Calculated properties

Q: What does DFT-PBEsol give for Ga(Mg) in MgTe (F-43m, No. 216) (substitution level 1/16)?
A: The ΔE_sub is 1.96 eV.

Q: What does hybrid DFT (HSE06) give for Si(O) in LiNbO3-type LiTaO3 (substitution level 1/24)?
A: The ΔE_sub is 9.39 eV.